r²SCAN+rVV10 predicts that the GeCl4 adsorption complex on OH-covered amorphous SiO2, with 4.1 OH groups/nm² (coverage 0.69 per nm², intact) (remark: one small patch, and a learned potential made the glass; the surface is metastable, as it has a lower form) has a deformation energy of the surface of 0.01 eV, a deformation energy of the adsorbate of 0.01 eV, an interaction energy of the deformed adsorbate and surface of -0.65 eV, a nonlocal dispersion term of the adsorption energy of -0.40 eV, a zero-point energy change on adsorption of 0.01 eV and a highest harmonic wavenumber of the adsorbate of 460 cm-1.

r²SCAN+rVV10 predicts that SF4 adsorbed on the clean Mo(110) surface (coverage 0.89 per nm², intact) (remark: at best metastable, as a reacted form is lower in r2SCAN+rVV10) has a deformation energy of the surface of 0.04 eV, a deformation energy of the adsorbate of 0.12 eV, an interaction energy of the deformed adsorbate and surface of -0.56 eV, a nonlocal dispersion term of the adsorption energy of -0.25 eV, a zero-point energy change on adsorption of 0.00 eV and a highest harmonic wavenumber of the adsorbate of 822 cm-1.